[HSE06] alpha-alumina, Y replacing Al neighboring a vacant O site, lowest-energy configuration for each charge state (remark: not checked against measurements): formation energy change ΔE_form at the VBM for defect charge +2 and a -1.5% hydrostatic change in cell volume = 294 meV, formation energy change ΔE_form at the VBM for defect charge +2 and a +1.5% hydrostatic change in cell volume = -301 meV, strain-induced shift in formation energy under -2% in-plane biaxial strain on (001), q = +2, EF = E_VBM = 471 meV, strain-induced shift in formation energy under +2% in-plane biaxial strain on (001), q = +2, EF = E_VBM = -232 meV, formation enthalpy change of the defect in charge state +2 with uniaxial loading along [100] to -1% strain, preferred orientation, Fermi energy at the valence-band edge = 70 meV, formation enthalpy change of the defect in charge state +2 with uniaxial loading along [100] to +1% strain, preferred orientation, Fermi energy at the valence-band edge = -58 meV
[r2SCAN+rVV10] freestanding ZrO2 membrane with (-111) faces and 5 cation layers, derived from the monoclinic P21/c polymorph, 6 H2O adsorbed on each surface per 44 Å² cell (remark: not checked against measurements): surface stress fxx (x along the 6.76 Å cell edge, tensile > 0) = 1.64 N/m, surface stress τ transverse to the 6.76 Å unit-cell edge (τ > 0 tensile) = 1.08 N/m, magnitude of the shear component of the surface stress along the 6.76 Å axis = 0.27 N/m